DFT results

Calculations on a bromine-on-sulfur substitution in tetragonal Pb₂SeS in No. 123 (biaxial ε∥ = +0.75% on (001), 12.5% Br) with PBEsol yield an a-axis lattice constant of 4.281 Å, a cell parameter along the c axis of 6.032 Å, a mean distance between the dopant and its 6 nearest neighbours of 3.195 Å and a volumetric strain based on volume per atom of 0.613 %.
Calculations on a neutral vacancy on the indium sublattice (next to 4 As) in tetragonal AgIn₃As₂S₂ in No. 115 (32-atom supercell, referenced to the pure elements) with PET-OMat-S (machine-learned potential) yield a formation enthalpy of 3.02 eV.